Task: estimate the r2SCAN+rVV10 result for the (0001) facet of In3Se3S (P-3m1).
Answer: valence band maximum below the vacuum level 4.60 eV

Q: What does DFT (r2SCAN) give for the (01-12) facet of AgPaO3 (R-3c)?
A: The valence band maximum below the vacuum level is 6.23 eV.

Q: What does r2SCAN+rVV10 give for the (13-1) facet of KNa5(C2O4)3 (P-1)?
A: The valence band maximum below the vacuum level is 5.81 eV.

Q: What does DFT (r2SCAN) give for the (2-1-12) facet of Ca9As2Se6 (P-31m)?
A: The valence band maximum below the vacuum level is 4.01 eV.

Task: estimate the DFT (r2SCAN) result for the (103) facet of Na3Sr2TaO6 (Fddd).
Answer: valence band maximum below the vacuum level 4.05 eV

Task: estimate the r2SCAN+rVV10 result for the (101) facet of Cs2NbI4F2 (I4/mmm).
Answer: valence band maximum below the vacuum level 5.28 eV

Task: estimate the DFT (r2SCAN) result for the (010) facet of Cu2CdSiS4 (Pc).
Answer: valence band maximum below the vacuum level 5.07 eV

Q: What does DFT (r2SCAN) give for the (101) facet of Rb2PbTe2 (Ibam)?
A: The valence band maximum below the vacuum level is 3.80 eV.

Q: What does DFT (r2SCAN) give for the (0001) surface of Ba9Pd6N2 (R-3)?
A: The valence band maximum below the vacuum level is 3.21 eV.

Q: What does DFT (r2SCAN) give for the (001) surface of PbMg2O4 (P4122)?
A: The valence band maximum below the vacuum level is 6.16 eV.

Task: estimate the r2SCAN+rVV10 result for the (100) facet of ordered Mg0.5Cd0.5S (P41212).
Answer: valence band maximum below the vacuum level 6.66 eV

Task: estimate the DFT (r2SCAN) result for the (011) facet of ScSeS (P-1).
Answer: valence band maximum below the vacuum level 6.17 eV